DFT results

| Formula | Symmetry | Case | Theory | Remark | Result |
|---|---|---|---|---|---|
| BiTiLa2O6 | R3, no. 146 | - | HSE06 hybrid DFT | - | theoretical gap between filled and empty levels 1.655 eV; largest spin moment on one atom 0.520 μB |
| AlIn2Sb3 | P3m1, no. 156 | neutral indium monovacancy (V(In)) (site 2 of 2), 24-atom host supercell, chemical potentials taken from the elemental phases | DFT (PBE) | doubtful: it includes the strain energy of another functional's geometry | formation energy 1.43 eV |
| ordered Ga0.2Al0.8Sb | R3m, no. 160 | - | MACE-MPA-0 (machine-learned potential) | - | shear modulus (Hill average) 25.30 GPa; Young's modulus (Hill average) 65.46 GPa; elastic constant C11 91.92 GPa; elastic constant C12 36.22 GPa; elastic constant C13 30.38 GPa; elastic constant C33 97.68 GPa |
| Hg3Cd3S3TeSe2 (10-10) | P31m, no. 157 | film thickness 12.8 Å | DFT (PBE) | doubtful: it includes the strain energy of another functional's geometry | surface energy 0.16 J/m² |
| L10 CoNi | P4/mmm | - | SevenNet-0 (machine-learned potential) | - | volume 10.8 Å³ per atom |
| Ru3Rh4 | C2/m | (100) surface, 13.4 Å film | DFT (PBE) | - | theoretical band gap 0.00 eV |
| NiAs-type PdTe | - | - | r2SCAN meta-GGA | - | density of states within about 0.4 eV of the Fermi level 0.494 states/eV per atom |
| TaNbC2 | C2/m | (010) surface, 14.2 Å film | DFT (PBE) | - | mean distance to the nearest neighbour 2.186 Å; distance between the film's outermost nuclei 12.69 Å; shortest distance between two atoms 2.085 Å |
| ordered NbAs0.5P0.5 (010) | Imm2, no. 44 | film thickness 6.9 Å | DFT (PBEsol) | - | density of states within about 0.2 eV of the Fermi level 0.591 states/eV per atom |
| CuAgO2 (010) | C2/m, no. 12 | film thickness 5.7 Å | SevenNet-l3i5 (machine-learned potential) | - | surface energy 1.20 J/m² |
| Nb2Si3C5 | Imm2, no. 44 | - | rVV10 | - | theoretical band gap 0.00 eV |
| ZnMg2O3 (100) | C2/m, no. 12 | film thickness 19.2 Å | PBE+D3(BJ) | - | ionization potential 5.32 eV |